trigonal BaMgO2 (No. 152) by LDA (remark: doubtful: it includes the strain energy of another functional's geometry) -> ΔE_f -2.94 eV/atom
PbCd4Te2Se3 (Cm) by PBEsol -> ΔE_f -0.42 eV/atom